Computed values

Compound & Space group & Functional & Remark & Total magnetic moment per atom [μ_B/atom] \\
\hline
Al3O3(PO4) & R3m & r²SCAN & - & 0.00 \\
Nb3P & Pm-3n & r²SCAN & - & 0.00 \\
Ra2Sn & Pnma & HSE06 & - & 0.00 \\
Co4Ga3Ge & R3 & r²SCAN & - & 0.40 \\
InAsSe & Pnma & optB86b-vdW & - & 0.00 \\
Zn2SbI & I-42d & r²SCAN & - & 0.00 \\
Y5ZnTe4 & I4/m & r²SCAN & - & 0.00 \\
Fe13Rh3 & P4/mmm & r²SCAN & - & 2.45 \\
Na3LiGa4Si8O24 & P2 & HSE06 & - & 0.00 \\
TiWTc & Cmcm & r²SCAN & - & 0.00 \\
InGe3C3N & Pm & r²SCAN & - & 0.00 \\
MnGa4 & Im-3m & r²SCAN & - & 0.00 \\
Mn4Fe3Al & R-3m & r²SCAN & - & 1.59 \\
Hf2CSb & P63/mmc & PBEsol & - & 0.00 \\
HfZrP & Pnma & r²SCAN & - & 0.00 \\
ScIr3B2 & P6/mmm & r²SCAN & the magnetic order is undecided & 0.05 \\